Calculated properties

Calculations on tris(acetylacetonato)ruthenium adsorbed on a full inhibitor layer of acetic acid (bound by AcOH + OH* → C2H3O2* + H2O; 3.4 per nm²), less one molecule per cell, on a-SiO2 slab with 4.1 surface OH per nm² (cell footprint 1.45 nm²) with rev-vdW-DF2//r2SCAN+rVV10 (remark: not checked against measurements; crowded by its periodic images; one patch of a glass that a learned potential made; the slab has a lower form) yield a molecular adsorption energy (negative if bound) of -1.03 eV.